Simulation summary

1. H-covered Si(001)-2×1, reaction Si3H8(g) + H* → Si2H5* + SiH4(g) (exchange with a surface group; the molecule's Si atom gives one of its own H atoms to the leaving group, and takes the surface's) at a surface Ge atom next to Si, 2.36 nm² cell: HSE06-D3(BJ)//r²SCAN+rVV10 (remark: not checked against measurements) E_ads of the unreacted molecule (negative = bound) -0.66 eV, reaction energy with both reactants and products at infinite separation -0.66 eV, reaction energy from separated reactants to adsorbed products, before desorption -0.95 eV, E_des of the gaseous product 0.29 eV
2. MgO (Fm-3m), La on Mg's site, charge +1, no free-carrier scattering, 1e20 defects/cm³: r²SCAN + T-matrix and Boltzmann transport (remark: this method missed its lab check on dopants that give free carriers; the defect's scattering is probably a little low) mean phonon-defect scattering rate at 2 THz (force-constant perturbation only) 0.37 ns⁻¹, mean phonon-defect scattering rate at 3 THz (force-constant perturbation only) 2.5 ns⁻¹, mean phonon-defect scattering rate at 4 THz (force-constant perturbation only) 11 ns⁻¹, mean phonon-defect scattering rate at 6 THz (force-constant perturbation only) 160 ns⁻¹, mean phonon-defect scattering rate at 8 THz (force-constant perturbation only) 180 ns⁻¹, mean phonon-defect scattering rate at 12 THz (force-constant perturbation only) 240 ns⁻¹
3. Si(100)-(2×1), with one Cl on each dimer atom, one impact of a neutral 50 eV Ar atom, incident at 75° from the normal, on a line that passes 0.97 Å from Cl 1.9 Å above the top and 0.70 Å from Cl 1.9 Å above the top, slab at 0 K, depths below the host's highest atom, negative above it: r²SCAN molecular dynamics (remark: one trajectory, not a mean) nearest-neighbor distance dNN of the projectile at 25.9 fs 2.70 Å, nearest-neighbor distance dNN of the projectile at 30.1 fs 2.34 Å, nearest-neighbor distance dNN of the projectile at 51.5 fs 2.11 Å, nearest-neighbor distance dNN of the projectile at 56.9 fs 1.86 Å, nearest-neighbor distance dNN of the projectile at 69.5 fs 2.83 Å, nearest-neighbor distance dNN of the projectile at 96.2 fs 3.40 Å
4. amorphous Si3N4 with 4.3 NH2 and 4.3 NH per nm², carrying the product of N-H* + Mo(NMe2)4 → N-Mo(NMe2)3* + HNMe2, reaction Mo(NMe2)3* + H2 → MoH(NMe2)2* + HNMe2, slab cell with a surface area of 1.16 nm²: optB88-vdW//r²SCAN+rVV10 (remark: not checked against measurements; a structure isn't fully relaxed; its edge-sharing tetrahedra may be unusually reactive; one patch of a glass that a learned potential made; the reference surface relaxed to a lower form; the slab has a lower form) reaction energy with the products still adsorbed, referenced to the separated reactants 0.47 eV, reaction energy to the fully separated products, referenced to the separated reactants 1.08 eV, product desorption energy 0.62 eV
5. MoCl adsorbed on Mo(110) precovered with 7.1 N per nm², 1.12 nm² cell: rev-vdW-DF2 (remark: this method missed its lab check on clean surfaces) E_form (ref. Mo(s), HCl(g), H2(g)) -0.98 eV, ΔΔE_ads vs. clean surface (positive = weaker binding) -0.25 eV
6. bare α-MoO3(010), ligand transfer O* + Htfac → O-H* + tfac* (tfac = trifluoroacetylacetonate), which hands tfac to a top Mo atom (originally bonded to 6 O), 1.29 nm² cell: r²SCAN+rVV10 (remark: the slab may be too thin) O-Mo separation at the saddle point (bond formed in the reaction) 2.09 Å, H-O separation at the saddle point (bond formed in the reaction) 1.01 Å, H-O separation at the saddle point (bond broken in the reaction) 1.52 Å, lower bound on ν‡, the imaginary frequency at the saddle point 118 cm^-1
7. cubic Y2O3, native oxygen interstitial next to a native oxygen interstitial (O_i–O_i), net charge 0 e: r²SCAN atoms-in-molecules (AIM) charge of one oxygen atom 1.5 Å from the defect's center -0.78 e, atoms-in-molecules (AIM) charge of one yttrium atom 1.6 Å from the defect's center 2.21 e, ⟨q_Bader⟩ over 2 O atoms at 1.6 Å from the defect centre -0.73 e, atoms-in-molecules (AIM) charge of one oxygen atom 2.2 Å from the defect's center -1.44 e, atoms-in-molecules (AIM) charge of one oxygen atom 2.3 Å from the defect's center -0.84 e, atoms-in-molecules (AIM) charge of one yttrium atom 2.4 Å from the defect's center 2.21 e
8. the reaction SiH4* → SiH3* + H* on Si-terminated tetragonal MoSi2(112) precovered with 16.9 Si per nm², 1.24 nm² cell: harmonic transition-state theory on RPBE//rev-vdW-DF2 (remark: the surface itself rearranges; the layer rearranges into a lower form than its reference; the layer has a lower arrangement that the search missed; counts from the reactant's rearranged layer; the reactant is unbound in this method, so this means little) log10 of the forward rate coefficient in s⁻¹ at 200 °C 7.2, log10 of the forward rate coefficient in s⁻¹ at 300 °C 8.0, log10 of the forward rate coefficient in s⁻¹ at 400 °C 8.5
9. bare α-Al2O3(0001), ligand transfer O* + COCl2 → O-COCl* + Cl*, which hands Cl to a top Al atom (originally bonded to 3 O), 1.37 nm² cell: rev-vdW-DF2//r²SCAN+rVV10 (remark: not checked against measurements; the barrier may be largely the molecule's release from another site) intrinsic activation energy (relative to the adsorbed reactant) 0.63 eV, transition-state energy vs. reactants at infinite separation -0.22 eV, reverse barrier 2.09 eV
10. baddeleyite-type HfO2, gold on the hafnium site (Au_Hf), charge 0, spin 1/2, about C1 symmetry, nucleus: Hf with 7 O at 2.04 to 2.25 Å, 3.49 Å from the atom with the most spin: DD-PBE0 on HSE06 geometries (remark: this charge is never the stable one) Voronoi spin population of the atom -0.001 electrons
11. CsCl-type RuAl Σ3 (111)[1-10] symmetric tilt boundary with Mn replacing Al, 1.62 solute atoms/nm²: r²SCAN (remark: not checked against measurements; the solute's site lies off the boundary plane) ΔE_seg, most stable site, referenced to the like site in bulk RuAl (negative for binding) 0.01 eV
12. Si–O bond-breaking reaction of water with Si(OH)2F-OSiH3 (a cluster mimicking SiO2) promoted by F⁻(aq), with 3 extra explicit water molecules and 1 M etchant, via an associative route: PBE0-D3(BJ)/SMD//B3LYP-D4 (remark: this method missed its lab check; in ωB97M-V/SMD it lies below a neighboring minimum, so is no barrier from that side; the vibrations don't confirm a saddle) free energy of the hydrogen-transfer transition state TS2 with respect to the isolated reactants at 25 °C 35.1 kJ mol⁻¹
13. HfCl4 adsorbed on fluorinated β-Ga2O3(010), with 2.9 terminal F and 8.7 bridging F per nm², coverage 0.73 per nm², intact: RPA@PBEsol//r²SCAN+rVV10 (remark: not checked against measurements; the surface is metastable, as it has a lower form; at best metastable, as a reacted form is lower in r2SCAN+rVV10; a bond of the surface opens) Ead (negative values indicate attraction to the surface) -1.87 eV
14. HfO2/SiO2 (La-doped) on Si(001), Si dangling bond (backed by two Si and one O) (charge 0; spin moment 1 μB; 0.4 Å into the Si from the Si/SiO2 interface at the channel's lower face; nearest its centre are Si at 0.0 Å, O at 1.7 Å and Si at 2.4 Å) in a stack: PBEsol on HSE06 geometries (remark: atoms' shifts narrowly missed their lab check; one small model of the interface) defect-induced Si 2p core-level binding-energy shift without final-state effects, for an individual atom 4.3 Å from the defect centre 0.00 eV
15. amorphous InGaO_x (In/Ga = 1/1), Ga atom (bonded to 5 O at 1.89 to 2.12 Å), pristine, quenched model 2: HSE06 on r²SCAN geometries (remark: such values missed their lab check; a learned potential made the glass) ⁷¹Ga quadrupole coupling C_Q (eQV_zz/h) -15.2 MHz
16. As(OH)2⁺ + O + 2e⁻ channel in electron ionization of gaseous AsO(OH)2: B2GP-PLYP-D3(BJ)//ωB97X-D3(BJ) (remark: not checked against measurements) thermodynamic threshold energy at 0 K 10.94 eV